Computed values

crystal	case	functional	remark	Fermi-referenced C 1s XPS binding energy calibrated to a single measured peak [eV]
clean (0001) surface of ruthenium	C atom (bonded to H, 2 C and Ru; one of 4 alike) of intact adsorbed tricarbonyl(1,3-cyclohexadiene)ruthenium, adsorbate coverage of 0.99 per nm²	r²SCAN ΔSCF on r²SCAN+rVV10 geometries	its lab check passed, but had no case like this; at best metastable, as a reacted form is lower; a charge-transfer final state, so the main line may lie higher	283.92